[M05-2X] trigonal ordered ZnPbS₀.₅Se₁.₅ in P3m1, No. 156: calculated electronic band gap = 3.57 eV